Calculated properties

## Si2Cl6* on NiSi2(111) (Si-terminated) with 7.8 Cl per nm² pre-adsorbed, lateral cell area: 1.15 nm²
rev-vdW-DF2 results
Cl-Si bond length within the adsorbate: 2.05 Å
Si-Si bond length within the adsorbate: 2.37 Å

## Si2Cl6 adsorbed on Si-terminated tetragonal MoSi2(112) precovered with 4.8 Br per nm², 1.24 nm² cell
rev-vdW-DF2 results
Cl-Si bond length within the adsorbate: 2.05 Å
Si-Si bond length within the adsorbate: 2.35 Å

## SiHCl3 adsorbate on the NiSi(111) slab with mixed Ni–Si termination and a pre-existing Cl adlayer of 6.9 atoms/nm², lateral cell area: 1.16 nm²
rev-vdW-DF2 results
Cl-Si bond length within the adsorbate: 2.04 Å
Si-H bond length within the adsorbate: 1.48 Å